DFT results

Within DFT-LDA, SrRuTeO6 (space group P312, No. 149) is found to have a largest local spin magnetic moment μ_spin of 1.408 μ_B.
A (11-20) slab of Mn2AuN (space group R-3m, No. 166) (4.3 Å slab) was studied in HISS, where its largest local spin magnetic moment μ_spin equals 3.820 μ_B.
Within HISS, the (010) surface of Ba2CoN2 (space group C2/m) (11.2 Å film) is found to have a largest local spin magnetic moment μ_spin of 1.996 μ_B.
Within EV93, a 2D sheet of copper metagermanate (CuGeO3) (space group C2/m, No. 12) (2 layers thick) (remark: not the ground state) is found to have a largest local spin magnetic moment μ_spin of 0.633 μ_B.
Within HISS, a (010) slab of TlFeBr3 (space group Pnma, No. 62) (3.8 Å slab) is found to have a largest local spin magnetic moment μ_spin of 3.606 μ_B.
CaTiF5 (space group C2/c) was studied in DFT (PBEsol), where its largest local spin magnetic moment μ_spin equals 0.730 μ_B.
Within DFT (PBEsol), a (11-20) slab of KRuTeO6 (space group P312, No. 149) (10.4 Å slab) (remark: not the ground state) is found to have a largest local spin magnetic moment μ_spin of 1.341 μ_B.
Within DFT (PBEsol), the Se_I defect in RaBiO2I (space group Cmcm, No. 63) (1-in-8 replacement) (remark: doubtful: two programs disagree under PBEsol) is found to have a largest local spin magnetic moment μ_spin of 0.715 μ_B.
Within r2SCAN meta-GGA, TiGa13Al2As16 (space group R3, No. 146) (remark: doubtful: the run may have ended in a false, metastable or unconverged electronic or spin state) is found to have a largest local spin magnetic moment μ_spin of 0.720 μ_B.
Within r2SCAN meta-GGA, Y2FeC2 (space group C2/m, No. 12) is found to have a largest local spin magnetic moment μ_spin of 1.915 μ_B.
DyBiV2O8 (space group I-4m2, No. 119) was studied in r2SCAN meta-GGA, where its largest local spin magnetic moment μ_spin equals 4.859 μ_B and its energy of mixing ΔE_mix (reference states: DyVO4 and BiVO4, both in space group I41/amd) equals 4.436 meV atom⁻¹.
A (110) slab of molybdenum(IV) oxide (MoO2) (space group Fm-3m, No. 225) (8.7 Å slab) was studied in r2SCAN+D3(BJ)-ATM, where its largest local spin magnetic moment μ_spin equals 1.444 μ_B.
Within DFT (PBEsol), the v_K⁰ defect (20-fold site) in K3YbV2O8 (space group P-3m1, No. 164) (supercell size: 28 atoms) (remark: doubtful; 4f levels left out; 4f moments left out) is found to have a largest local spin magnetic moment μ_spin of 0.311 μ_B.
Within DFT (PBEsol), a (100) slab of Cd4MnS4Se (space group I-4, No. 82) (13.8 Å slab) is found to have a largest local spin magnetic moment μ_spin of 4.143 μ_B.
Within HISS, a (10-10) slab of hexagonal uranous-uranic oxide (11.7 Å slab) is found to have a largest local spin magnetic moment μ_spin of 0.854 μ_B.
Within DFT (PBEsol), the Sb_S defect in Ba3SSe2 (space group C2/c, No. 15) (1-in-6 replacement) (remark: doubtful: two programs disagree under PBEsol) is found to have a largest local spin magnetic moment μ_spin of 0.503 μ_B.